TiSnSi2O8 [Pm] by PBEsol (remark: doubtful: it includes the strain energy of another functional's geometry) => ΔE_mix vs. Pmn21 SnSiO4 and Pmn21 TiSiO4 10.40 meV/atom